DFT results

[DFT-LDA] Y-substituted Pbca HfO2 (antipolar orthorhombic), Y/(all cations) = 6.25%, compensating O vacancy site fraction = 1.56%, epitaxially strained to the (001) plane of the polar phase at -1% biaxial strain, in its own lowest-energy orientation, single Hf30Y2O63 SQS (remark: not checked against measurements): smallest pseudocubic lattice constant = 4.943 Å, median of the three pseudocubic lattice parameters = 5.055 Å, pseudocubic long-axis length = 5.142 Å
[r2SCAN meta-GGA] tetragonal (P42/nmc) ZrO2 with Nd on 6.25% of the cation sites and compensating vacancies on 1.56% of the O sites, clamped to the polar phase's (111) plane at +2% biaxial strain, in its own lowest orientation, one quasi-random Zr30Nd2O63 cell (remark: not checked against measurements; the tetragonal cell is distorted, and is tetragonal only on average): smallest pseudocubic lattice constant = 5.155 Å, median of the three pseudocubic lattice parameters = 5.157 Å, pseudocubic long-axis length = 5.293 Å
[r2SCAN meta-GGA] Y/V co-doped tetragonal HfO2 (P42/nmc) with 3.12% Y and 3.12% V on the cation sites, fully relaxed, single Hf30YVO64 SQS (remark: not checked against measurements; the tetragonal cell is distorted, and is tetragonal only on average): smallest pseudocubic lattice constant = 5.070 Å, median of the three pseudocubic lattice parameters = 5.082 Å, pseudocubic long-axis length = 5.222 Å
[r2SCAN+rVV10] charge-compensated Eu-doped tetragonal ZrO2 (P42/nmc) with Eu on 6.25% of cation sites and vacancies on 1.56% of O sites, fully relaxed, single Zr30Eu2O63 SQS (remark: not checked against measurements): smallest pseudocubic lattice constant = 5.104 Å, median of the three pseudocubic lattice parameters = 5.113 Å, pseudocubic long-axis length = 5.189 Å
[DFT-LDA] monoclinic (P21/c) ZrO2 with La on 9.38% of the cation sites and V on 9.38% of the cation sites, stress-free, one quasi-random Zr26La3V3O64 cell (remark: not checked against measurements): smallest pseudocubic lattice constant = 5.101 Å, median of the three pseudocubic lattice parameters = 5.178 Å, pseudocubic long-axis length = 5.305 Å
[r2SCAN meta-GGA] HfO2:(Al,Ta) in the polar Pca2₁ phase, on 6.25% and 6.25% of cation sites respectively, epitaxially strained to the (001) plane of the polar phase at 0% biaxial strain, in its own lowest-energy orientation, single Hf28Al2Ta2O64 SQS (remark: not checked against measurements): smallest pseudocubic lattice constant = 4.991 Å, median of the three pseudocubic lattice parameters = 5.037 Å, pseudocubic long-axis length = 5.256 Å
[r2SCAN+rVV10] polar orthorhombic Hf0.5Zr0.5O2 (space group Pca2₁), epitaxially strained to the (101) plane of the polar phase at -1% biaxial strain, in its own lowest-energy orientation, single Hf16Zr16O64 SQS (remark: not checked against measurements): smallest pseudocubic lattice constant = 4.989 Å, median of the three pseudocubic lattice parameters = 5.058 Å, pseudocubic long-axis length = 5.248 Å
[DFT (PBEsol)] antipolar ZrO2 (Pbca, No. 61) with 3.12% N occupancy of the anion positions and 1.56% of the O positions unoccupied to compensate, in its most stable orientation for a coherent match to the (001) plane of the polar polymorph under +2% biaxial strain, Zr32O61N2 supercell (remark: not checked against measurements): smallest pseudocubic lattice constant = 4.954 Å, median of the three pseudocubic lattice parameters = 5.155 Å, pseudocubic long-axis length = 5.357 Å
[r2SCAN+rVV10] Ce:HfO2 in the antipolar Pbca phase, 12.5 cation% Ce, epitaxially strained to the (111) plane of the polar phase at 0% biaxial strain, in its own lowest-energy orientation, single Hf28Ce4O64 SQS (remark: not checked against measurements): smallest pseudocubic lattice constant = 5.065 Å, median of the three pseudocubic lattice parameters = 5.109 Å, pseudocubic long-axis length = 5.262 Å
[DFT-LDA] HfO2:Tb (18.8 cat%) in the monoclinic P21/c phase with compensating V_O on 4.69% of sites, fully relaxed, single Hf26Tb6O61 SQS (remark: not checked against measurements): smallest pseudocubic lattice constant = 5.133 Å, median of the three pseudocubic lattice parameters = 5.163 Å, pseudocubic long-axis length = 5.265 Å
[DFT (PBEsol)] HfO2:(La,Nb) in the polar Pca2₁ phase, on 6.25% and 6.25% of cation sites respectively, epitaxially strained to the (001) plane of the polar phase at +2% biaxial strain, in its own lowest-energy orientation, single Hf28La2Nb2O64 SQS (remark: not checked against measurements): smallest pseudocubic lattice constant = 4.996 Å, median of the three pseudocubic lattice parameters = 5.158 Å, pseudocubic long-axis length = 5.357 Å
[DFT (PBEsol)] polar orthorhombic (Pca21) Hf0.5Zr0.5O2 with Be on 3.12% of the cation sites and compensating vacancies on 1.56% of the O sites, clamped to the polar phase's (111) plane at 0% biaxial strain, in its own lowest orientation, one quasi-random Zr16Hf15BeO63 cell (remark: not checked against measurements): smallest pseudocubic lattice constant = 5.040 Å, median of the three pseudocubic lattice parameters = 5.069 Å, pseudocubic long-axis length = 5.238 Å